Simulation summary

At the r2SCAN+D3(BJ) level, a neutral vacancy on the tellurium sublattice (next to 3 Ga) in Ga2AlTe3 (No. 12) (calculated in a cell of 36 atoms) shows a mean outward shift of the defect site's first shell of neighbours of -0.209 Å and a largest shift of a host atom of 0.708 Å.

According to GGA-PBEsol, a neutral vacancy on the oxygen sublattice in NpCuPO (No. 129) (calculated in a cell of 32 atoms) has a mean outward shift of the defect site's first shell of neighbours of 0.088 Å and a largest shift of a host atom of 0.119 Å.

At the r²SCAN level, a neutral vacancy on the iodine sublattice (site 1 of 2) in Sr2TlInI6 (No. 146) (calculated in a cell of 30 atoms) shows a mean outward shift of the defect site's first shell of neighbours of -0.441 Å and a largest shift of a host atom of 1.283 Å.

According to r²SCAN, a neutral vacancy on the scandium sublattice (site 1 of 3) in Y2Sc3InN6 (No. 25) (calculated in a cell of 24 atoms) has a mean outward shift of the defect site's first shell of neighbours of 0.141 Å and a largest shift of a host atom of 0.144 Å.

At the r²SCAN level, a neutral chromium antisite on the silicon site in CrSi2 (No. 70) (calculated in a cell of 36 atoms) (remark: doubtful) shows a mean outward shift of the defect site's first shell of neighbours of 0.015 Å and a largest shift of a host atom of 0.091 Å.

According to r²SCAN, a neutral Pt-on-Sn antisite in Pt9InSn2 (P4/mmm) (24-atom cell) has a mean outward shift of the defect site's first shell of neighbours of -0.012 Å and a largest shift of a host atom of 0.082 Å.

At the r²SCAN level, a neutral vacancy on the magnesium sublattice (next to 4 Pd) in Mg4Pd2Sn5 (No. 10) (calculated in a cell of 33 atoms) shows a mean outward shift of the defect site's first shell of neighbours of -0.028 Å and a largest shift of a host atom of 0.163 Å.

At the r²SCAN level, a neutral vacancy on the germanium sublattice (site 2 of 3) in La2PdCu3Ge4 (No. 115) (calculated in a cell of 30 atoms) shows a mean outward shift of the defect site's first shell of neighbours of 0.063 Å and a largest shift of a host atom of 0.077 Å.

According to r²SCAN, a neutral vacancy on the zirconium sublattice (site 2 of 2) in Zr3TiN4 (No. 2) (calculated in a cell of 32 atoms) has a mean outward shift of the defect site's first shell of neighbours of 0.084 Å and a largest shift of a host atom of 0.158 Å.

At the r²SCAN level, a neutral vacancy on the zinc sublattice in Mg2YPd4Zn (No. 166) (calculated in a cell of 32 atoms) shows a mean outward shift of the defect site's first shell of neighbours of -0.006 Å and a largest shift of a host atom of 0.157 Å.

According to r²SCAN, a neutral Zn vacancy in Mg3CdZn2O6 (C222) (48-atom cell) has a mean outward shift of the defect site's first shell of neighbours of 0.284 Å and a largest shift of a host atom of 0.304 Å.

At the r²SCAN level, a neutral indium antisite on the palladium site (site 4 of 4) in Pd9In2Sb (No. 123) (calculated in a cell of 24 atoms) shows a mean outward shift of the defect site's first shell of neighbours of 0.038 Å and a largest shift of a host atom of 0.210 Å.

According to r²SCAN, a neutral arsenic antisite on the aluminum site (site 2 of 2) in InAl2BAs4 (No. 160) (calculated in a cell of 32 atoms) has a mean outward shift of the defect site's first shell of neighbours of 0.122 Å and a largest shift of a host atom of 0.144 Å.

According to r²SCAN, a neutral vacancy on the antimony sublattice in Sn3Sb2As (No. 139) (calculated in a cell of 30 atoms) has a mean outward shift of the defect site's first shell of neighbours of 0.032 Å and a largest shift of a host atom of 0.188 Å.

At the r²SCAN level, a neutral S vacancy (site 3 of 4) in MgCd5S6 (R3) (24-atom cell) shows a mean outward shift of the defect site's first shell of neighbours of -0.403 Å and a largest shift of a host atom of 0.610 Å.

According to r²SCAN, a neutral vacancy on the cobalt sublattice (site 6 of 7) in Co13Ni3 (No. 38) (calculated in a cell of 32 atoms) has a mean outward shift of the defect site's first shell of neighbours of -0.035 Å and a largest shift of a host atom of 0.069 Å.